{"formula": "Sc2Fe3Ir", "sg": "P63/mmc", "xc": "r²SCAN", "shortest Fe–Fe distance [Å]": 2.44, "d_NN(Fe–Ir) [Å]": 2.57, "d_NN(Sc–Ir) [Å]": 2.93}
{"formula": "hexagonal NbSc2B6", "sg": "#191", "xc": "r²SCAN", "shortest B–B distance [Å]": 1.79, "d_NN(Nb–B) [Å]": 2.48, "d_NN(Sc–B) [Å]": 2.49}
{"formula": "AgBi5Te8", "sg": "F-43m", "xc": "r²SCAN+rVV10", "d_NN(Ag–Te) [Å]": 2.82, "d_NN(Bi–Te) [Å]": 2.98}
{"formula": "cubic ZnY2O4", "sg": "#227", "xc": "r²SCAN", "d_NN(Zn–O) [Å]": 2.09, "d_NN(Y–O) [Å]": 2.27}
{"formula": "orthorhombic IrNi2Y6", "sg": "#71", "xc": "r²SCAN", "shortest Ni–Ni distance [Å]": 2.21, "d_NN(Y–Ni) [Å]": 2.70, "d_NN(Y–Ir) [Å]": 2.88}
{"formula": "Y3NiRh", "sg": "P21/m", "xc": "r²SCAN", "shortest Ni–Ni distance [Å]": 2.37, "d_NN(Y–Rh) [Å]": 2.88}
{"formula": "triclinic Pt3Pd4P2", "sg": "#2", "xc": "r²SCAN", "d_NN(Pd–P) [Å]": 2.31, "d_NN(Pt–P) [Å]": 2.35}
{"formula": "monoclinic InMnPbBr5", "sg": "#15", "xc": "r²SCAN+U+rVV10", "d_NN(Mn–Br) [Å]": 2.51, "d_NN(Pb–Br) [Å]": 2.93, "d_NN(In–Br) [Å]": 3.09}
{"formula": "tetragonal Rh5WMg2B2", "sg": "#127", "xc": "r²SCAN", "d_NN(Rh–B) [Å]": 2.14, "d_NN(W–Rh) [Å]": 2.64, "d_NN(Mg–B) [Å]": 2.73}
{"formula": "monoclinic RhCoTi2Sb2", "sg": "#6", "xc": "r²SCAN", "d_NN(Ti–Co) [Å]": 2.50, "d_NN(Co–Sb) [Å]": 2.53, "d_NN(Ti–Rh) [Å]": 2.59, "d_NN(Rh–Sb) [Å]": 2.62}
{"formula": "tetragonal Sn2InSr", "sg": "#123", "xc": "r²SCAN", "shortest Sn–Sn distance [Å]": 2.91, "d_NN(In–Sn) [Å]": 3.23, "d_NN(Sr–In) [Å]": 3.55}
{"formula": "orthorhombic V2TiB", "sg": "#63", "xc": "r²SCAN", "d_NN(V–B) [Å]": 2.23, "d_NN(Ti–B) [Å]": 2.44}
{"formula": "monoclinic AuBiRbCl6", "sg": "#5", "xc": "r²SCAN+rVV10", "d_NN(Au–Cl) [Å]": 2.43, "d_NN(Bi–Cl) [Å]": 2.59, "d_NN(Rb–Cl) [Å]": 3.21}
{"formula": "YRh5Sb2", "sg": "Immm", "xc": "r²SCAN", "d_NN(Rh–Sb) [Å]": 2.51, "d_NN(Y–Rh) [Å]": 3.22}
{"formula": "tetragonal ZnPt14Mo", "sg": "#123", "xc": "r²SCAN", "d_NN(Mo–Pt) [Å]": 2.73, "shortest Pt–Pt distance [Å]": 2.74, "d_NN(Pt–Zn) [Å]": 2.75}
{"formula": "tetragonal Sn2MnHf5", "sg": "#140", "xc": "r²SCAN", "shortest Hf–Hf distance [Å]": 2.74, "d_NN(Hf–Mn) [Å]": 2.74, "shortest Mn–Mn distance [Å]": 2.74, "d_NN(Hf–Sn) [Å]": 2.90}